Computed values

We ran DFT-PBE on KMnCrF6 in P4/nmm and found that its density is 3.22 g/cm³, its E$_{hull}$ (compound itself excluded from the hull) is -10 meV atom⁻¹ and its energy of cohesion is 4.39 eV/atom. Experiment gives KMnCrF6 (tetragonal) a density of 3.377 g/cm³ (X-ray density).